First-principles data

crystal & case & theory & remark & charge state stable throughout the band gap of GaN [e] \\
\hline
near-interface Ga dangling bond (three N neighbours) with an extra O, Si$_3$N$_4$ on polar-face GaN & depth 0.6 Å in the GaN, Ga-polar (0001) face against Si$_3$N$_4$, interface 1 & HISS & one site in one model; shallow levels aren't counted; a lower structure may be missing; the passivant also bonds to other atoms & -1 \\